{"formula": "V2B2C", "sg": "R-3m, #166", "xc": "DFT-r2SCAN", "density [g/cm³]": 5.41, "energy above competing phases [meV/atom]": 103, "cohesive energy [eV/atom]": 6.50, "states at Fermi level [per eV per atom]": 0.48}
{"formula": "(NF4)(BF4) (tetrafluoroammonium tetrafluoroborate)", "sg": "P-43m, #215", "xc": "r²SCAN+rVV10", "density [g/cm³]": 2.52, "energy above competing phases [meV/atom]": 5, "cohesive energy [eV/atom]": 3.37}
{"formula": "AgPbBiSe3", "sg": "Imm2, #44", "xc": "r²SCAN+rVV10", "density [g/cm³]": 8.12, "energy above competing phases [meV/atom]": 32, "cohesive energy [eV/atom]": 3.23}
{"formula": "BaLaY3Si3O13", "sg": "P21", "xc": "DFT-r2SCAN", "density [g/cm³]": 5.00, "energy above competing phases [meV/atom]": 18, "cohesive energy [eV/atom]": 6.83}
{"formula": "orthorhombic antiperovskite Ca3GeO", "sg": "Pnma, #62", "xc": "DFT-r2SCAN", "density [g/cm³]": 3.32, "energy above competing phases [meV/atom]": -21, "cohesive energy [eV/atom]": 4.34}
{"formula": "PbSi2O6", "sg": "C2/c", "xc": "r²SCAN+rVV10", "density [g/cm³]": 5.26, "energy above competing phases [meV/atom]": 65, "cohesive energy [eV/atom]": 5.63}
{"formula": "LiSiC2", "sg": "I41/a", "xc": "DFT-r2SCAN", "density [g/cm³]": 1.47, "cohesive energy [eV/atom]": 4.91}
{"formula": "SiTe4", "sg": "P-4, #81", "xc": "r²SCAN+rVV10", "density [g/cm³]": 5.26, "energy above competing phases [meV/atom]": 100, "cohesive energy [eV/atom]": 2.92}